Compound, Space group, Method, Result
Ti2AuZn6, "Cmmm, #65", r²SCAN, resistivity times mean free path along worst axis 33.3 ×10⁻¹⁶ Ω m²
Ca2AgAl7, "P-4m2, #115", r²SCAN, resistivity times mean free path along worst axis 123 ×10⁻¹⁶ Ω m²
NiAlGe, "P4/nmm, #129", r²SCAN, resistivity times mean free path along worst axis 19.4 ×10⁻¹⁶ Ω m²
Y2CuZn2, C2/m, r²SCAN, resistivity times mean free path along worst axis 26.6 ×10⁻¹⁶ Ω m²
LaCu2AlSn, P4/nmm, r²SCAN, resistivity times mean free path along worst axis 21.0 ×10⁻¹⁶ Ω m²
PaPu2Zn6, "R-3m, #166", r²SCAN, resistivity times mean free path along worst axis 36.0 ×10⁻¹⁶ Ω m²; spin polarisation of current -35 %
LaMgIn5, "P4/mmm, #123", r²SCAN, resistivity times mean free path along worst axis 19.4 ×10⁻¹⁶ Ω m²
TaFeB, P-62m, r²SCAN, resistivity times mean free path along worst axis 37.7 ×10⁻¹⁶ Ω m²; spin polarisation of current -5 %
Sm11Ni4In9, "Cmmm, #65", r²SCAN, resistivity times mean free path along worst axis 55.9 ×10⁻¹⁶ Ω m²
Sc4C2BiSb, "P-6m2, #187", r²SCAN, resistivity times mean free path along worst axis 272 ×10⁻¹⁶ Ω m²
Y5NbRu6, Immm, r²SCAN, resistivity times mean free path along worst axis 13.3 ×10⁻¹⁶ Ω m²
ScCuIn, "Pmma, #51", r²SCAN, resistivity times mean free path along worst axis 129 ×10⁻¹⁶ Ω m²
FePd6In, "P4/mmm, #123", r²SCAN, resistivity times mean free path along worst axis 14.8 ×10⁻¹⁶ Ω m²; spin polarisation of current 51 %
Ac2Fe3CoSi4, "P-4m2, #115", r²SCAN, resistivity times mean free path along worst axis 37.6 ×10⁻¹⁶ Ω m²
Ca2LaNi, "Amm2, #38", r²SCAN, resistivity times mean free path along worst axis 43.6 ×10⁻¹⁶ Ω m²
V3WMo4, "P4/mmm, #123", r²SCAN, resistivity times mean free path along worst axis 7.80 ×10⁻¹⁶ Ω m²